Computed values

When Ag6InSn (space group P4/mmm) (+1% biaxial strain in the (100) plane) is calculated with PBE, the c is 8.612 Å, the mass density is 9.487 g cm⁻³, the mean nearest-neighbor separation is 2.986 Å, the shortest bond length from In to its first coordination sphere is 2.984 Å, the maximum distance from In to its first-shell neighbors is 3.024 Å and the strain component in the direction normal to (100) is -1.641 %.